Simulation summary

LiScAlBiO6 in R3, #146, uniaxial strain ∥ [1-100]: +3%, transverse dimensions constant
functional: DD-r²SCANH
calculated lowest direct bandgap: 3.373 eV

KAuC2 in P4/mmm, #123
functional: DFT-r2SCAN
static dielectric constant ε0: 7.5

IrSbTe in Pca21, #29
functional: r²SCAN0
calculated lowest direct bandgap: 2.139 eV

Ga5P3As2 in Cm, at 1 GPa
functional: DFT-PBEsol
remark: without LO-TO splitting
highest phonon wavenumber at q = 0 (without LO–TO splitting): 373 cm^-1

MoPd6Zn in P4/mmm
functional: MACE-MPA-0 (machine-learned potential)
heat of formation: -0.23 eV per atom

Na2PbGeTe3Se in Cm
functional: r²SCAN+rVV10
heat of formation: -0.63 eV per atom

Sr5CaO6 in C2/m, #12
functional: PBEsol0
calculated band gap: 5.46 eV

CoPt3O6 in Cmmm, at 8 GPa
functional: vdW-DF2
remark: not the ground state
calculated band gap: 0.00 eV

BSeCl in Amm2, +2% uniaxial strain along [010], other dimensions held
functional: PET-OMAD-S+D3(BJ) (machine-learned potential)
remark: doubtful: it relaxed to a cell whose proportions differ from the given one's by over 8%
lowest optical-branch frequency at the BZ center (negative for an imaginary mode): 62.98 cm^-1

ordered Si0.5Ge0.5 in P-6m2, #187, under biaxial strain of +0.5% in the (0001) plane
functional: OFR2
mean atomic volume: 21.2 Å³/atom

BaRh2P2 in I4/mmm, #139
functional: DFT-HSE06
mean atomic volume: 19.4 Å³/atom

LuScGe2O7 in C2, #5
functional: DFT-PBEsol
lowest optical-branch frequency at the BZ center (negative for an imaginary mode): 67.87 cm^-1
average high-frequency dielectric constant: 3.782
zero-frequency electronic refractive index (directional average): 1.945

3R-MoTe2
functional: r²SCAN+rVV10
E − E_2H: 3.80 meV atom⁻¹

In2AlN3 in P3m1, at 10 GPa
functional: DFT-PBEsol
calculated lowest direct bandgap: 0.440 eV

HfTiTa6Si4 in Amm2, #38
functional: DFT-HSE06
mean atomic volume: 16.2 Å³/atom

MgZnCdSeTe2 in C2, #5
functional: DFT-HSE06
calculated band gap: 2.03 eV